Simulation summary

## Te (P21)
HSE06+D3(BJ) results
remark: doubtful: it includes the strain energy of another functional's geometry
energy relative to the P41 structure: 40.18 meV/atom